With r2SCAN meta-GGA, we obtain for FePd2Cu5 in Pbam a ρ × λ (worst axis) of 16.2 ×10⁻¹⁶ Ω m² and a transport spin polarisation of 60 %. With r2SCAN meta-GGA, we obtain for Pd12Pt5Ag in C2/m a ρ × λ (worst axis) of 11.4 ×10⁻¹⁶ Ω m² and a transport spin polarisation of 20 %.